Li5NBr2 (Immm)
functional: MACE-MPA-0 (machine-learned potential)
volume: 17 Å³ per atom